Computed values

TaW [Cmmm], (010) surface, 11.4 Å film by PBE => DOS near E_F (about ±0.2 eV) 0.785 states/eV per atom
A15 trivanadium silicide [Pm-3n, #223], Si_V⁰, 32-atom cell by r2SCAN => mean outward NN displacement Δr around the defect 0.024 Å, maximum atomic displacement in the host lattice 0.086 Å
GaAlNAs [P3m1, #156], V_As⁰, 36-atom cell, from the pure elements by PBE => defect formation enthalpy ΔH_f 0.04 eV
awaruite (Ni3Fe), (1 1 1)-oriented surface, 6.0 Å film by PBE => DOS near E_F (about ±0.2 eV) 0.957 states/eV per atom, largest local spin magnetic moment μ_spin 2.927 μB
MgCdZn2S4 [R3m, #160], P_S (next to 1 Mg and 3 Zn), 25% P by PBE (remark: doubtful) => net μ_spin per cell 0.183 μB, largest local spin magnetic moment μ_spin 0.066 μB
BN [P-6m2], sheet, 1 layer by GLLB-SC => reciprocal of the direction-averaged inverse hole effective mass 0.807 m_e
CoPtCu [P3m1] by PBEsol => cell parameter a 2.639 Å, cell parameter along the c axis 6.266 Å, mass per unit volume 13.95 g/cm^3, nearest-neighbor distance averaged over all atoms 2.524 Å, minimum nearest-neighbour distance 2.486 Å
Ni2Ga3(0001) surface [P-3m1, #164], 14.8 Å film by SevenNet-0 (machine-learned potential) => γ_surf 1.06 J m⁻²